First-principles data

According to r²SCAN+D3(BJ), Sc$_{5}$Nb$_{2}$O$_{12}$ [C2/m] (biaxially strained by -0.5% in the (100) plane) has a N(E) within ~0.4 eV of E$_{F}$ of 0.059 states/eV per atom, an E$_{strained}$ − E$_{unstrained}$ of 0.508 meV atom⁻¹ and a half-trace of the in-plane stress tensor (compression negative) of -1.437 GPa.

According to OFR2, ZrMoSi [Pnma] has a N(E) within ~0.4 eV of E$_{F}$ of 0.467 states/eV per atom.

According to r²SCAN, Mn$_{2}$GeSiAs$_{4}$ [I$\bar{4}$] (remark: not the ground state) has a N(E) within ~0.4 eV of E$_{F}$ of 0.115 states/eV per atom, a spin polarization ratio near the Fermi energy of 7.62 % and a largest atomic spin magnetic moment of 4.398 Bohr magnetons.

According to r²SCAN+D3(BJ), La$_{2}$SbS [C2/m] has a N(E) within ~0.4 eV of E$_{F}$ of 0.438 states/eV per atom.

According to PBEsol+SOC, Pd2InF8 [C2/m] has a N(E) within ~0.4 eV of E$_{F}$ of 0.241 states/eV per atom.

At the r²SCAN+rVV10 level, TaSn$_{3}$S$_{5}$Te$_{3}$ [Pm] shows a N(E) within ~0.4 eV of E$_{F}$ of 0.223 states/eV per atom and a frequency of the highest optical mode at Γ in the computed cell of 346.4 cm^-1.

At the vdW-DF3-opt1 level, Zr$_{4}$SeS$_{3}$ [I4mm] shows a N(E) within ~0.4 eV of E$_{F}$ of 0.617 states/eV per atom.

According to LDA, Pt$_{3}$Si [C2/m] has a N(E) within ~0.4 eV of E$_{F}$ of 0.328 states/eV per atom.

At the r²SCAN level, Ta$_{2}$Nb$_{3}$W [Cm] shows a N(E) within ~0.4 eV of E$_{F}$ of 1.139 states/eV per atom, a frequency of the highest optical mode at Γ in the computed cell of 211.0 cm^-1 and an energy relative to the composition-weighted average of Ta$_{5}$W and Nb$_{5}$W in their C2/m forms of 9.563 meV atom⁻¹.

At the HSE level, InGa$_{5}$PSb$_{5}$ [P3m1] (cell parameters taken from InGa$_{5}$PAs$_{5}$) shows a N(E) within ~0.4 eV of E$_{F}$ of 0.049 states/eV per atom.

According to HLE17, HfSi$_{2}$GeSe$_{8}$ [Cmm2] has a N(E) within ~0.4 eV of E$_{F}$ of 0.438 states/eV per atom.

At the GGA-PBEsol level, AuCuIn$_{4}$ [P4/mmm] shows a N(E) within ~0.4 eV of E$_{F}$ of 0.328 states/eV per atom.